According to r2SCAN+rVV10, Al₂GaBiS₆ in C2/c (calculated at 300 K) has a median group velocity vg of the heat carriers in the direction of maximum thermal conductivity of 1.3 km s⁻¹ and a median phonon scattering time for heat-carrying modes in the direction of best heat conduction of 4.5 ps.
At the r2SCAN meta-GGA level, IrSi₃P₂ in P1 (remark: signs depend on the cell's orientation) shows a piezoelectric strain tensor component d11 of -0.5 pC/N, a piezoelectric strain tensor component d12 of -0.2 pC/N, a piezoelectric strain tensor component d13 of 0.2 pC/N, a piezoelectric strain tensor component d14 of 0.4 pC/N, a piezoelectric strain tensor component d15 of -0.2 pC/N and a piezoelectric strain tensor component d16 of 0.0 pC/N.